trigonal Hf<sub>6</sub>CoSe<sub>2</sub> [P31m, trigonal], Br<sub>Se</sub> defect, 1 in 6 / r²SCAN / DOS near E<sub>F</sub> (about ±0.4 eV): 0.580 states/eV per atom
monoclinic Ba<sub>2</sub>MgAgAl<sub>4</sub> [C2/m, monoclinic] / PET-OMAD-S (machine-learned potential) / B<sub>0</sub>: 36 GPa
orthorhombic MnCoAlB<sub>2</sub> (010) [Amm2, orthorhombic], 5.8 Å film / HSEsol / DOS near E<sub>F</sub> (about ±0.2 eV): 0.336 states/eV per atom
triclinic PdNi<sub>2</sub>Ge<sub>2</sub> [P1, triclinic], Au<sub>Pd</sub> defect (12-fold site), 1 in 6 / r2SCAN+SOC / DOS near E<sub>F</sub> (about ±0.4 eV): 0.412 states/eV per atom